DFT results

PuMnCl$_{6}$ (C2/m, #12) by r2SCAN+U+rVV10 => in-plane effective electron mass m*$_{e}$,∥ 4.3 m_e, electron DOS effective mass 12 m_e, electron effective density of states (Nc) at 300 K 1.1e+21 per cm³, spacing of the two lowest conduction bands in the spin channel of the CBM 0.15 eV, effective hole mass 3.2 m_e, in-plane effective mass of holes 2.3 m_e
CdNa$_{4}$Ge$_{2}$Se$_{6}$ (C2, #5) by DFT-r2SCAN => average Bader charge of Na 0.86 e, average Bader charge of Cd 0.92 e, average Bader charge of Ge 0.81 e, average Bader charge of Se -1.00 e
Ca3FeCl8 (C222) by r2SCAN+U+rVV10 => Θ$_{CW}$ -0.64 K
NaPTeO$_{5}$ (P$\bar{1}$, #2) by DFT-r2SCAN => principal component of the electric field gradient at the tellurium site -55.9 ×10²¹ V/m², electric field gradient asymmetry η at the tellurium nucleus 0.24
Tl2Zn2CrSe4 (C2/m) by r2SCAN+rVV10 => electron DOS effective mass 1.1 m_e, electron effective density of states (Nc) at 300 K 3e+19 per cm³, spacing of the two lowest conduction bands in the spin channel of the CBM 0.26 eV, effective hole mass 1.8 m_e, hole density-of-states effective mass 2.7 m_e, effective DOS N$_{v}$ (T = 300 K) 1.1e+20 per cm³
AgPdMgBa (R3m, #160) by DFT-r2SCAN => Mg NQCC (absolute value) 12.1 MHz, max. NQR freq. (Mg) 3.63 MHz, principal component of the electric field gradient at the palladium site 5.41 ×10²¹ V/m², electric field gradient asymmetry η at the palladium nucleus 0.00, Pd NQCC (absolute value) 86.3 MHz, max. NQR freq. (Pd) 25.9 MHz
Ga2Se2S (Imm2) by r2SCAN+rVV10 => a-axis electron effective mass 0.16 m_e, electron effective mass along c 0.21 m_e, b-axis electron effective mass 0.24 m_e
AlMnTi$_{2}$ (P4/mmm, #123) by DFT-r2SCAN => ε′(633 nm) 17, imaginary part of the dielectric constant at a wavelength of 633 nm 30
WRb$_{3}$F$_{7}$ (P4/mbm, #127) by r2SCAN+U => energy above the hull (EAH) 14 meV atom⁻¹, calculated density 4.71 g/cc
DyTb$_{2}$Li$_{3}$S$_{6}$ (C2/m, #12) by DFT-r2SCAN => average Bader charge of Li 0.91 e, average Bader charge of Tb 1.94 e, average Bader charge of Dy 1.95 e, average Bader charge of S -1.43 e
RhLa$_{3}$Sb (Pnma, #62), Mössbauer signal from 121Sb nuclei by r2SCAN+rVV10 => Sb IS vs. InSb 1.36 mm/s, eQV_zz(Sb) 1.09 mm/s, principal component of the electric field gradient at the antimony site -2.49 ×10²¹ V/m², electric field gradient asymmetry η at the antimony nucleus 0.43
CuNi$_{3}$Sr$_{2}$Ge$_{2}$ (P3m1, #156) by DFT-r2SCAN => L* 73, CIELAB a* (+ red, − green) 3, b* 3, chroma C* 4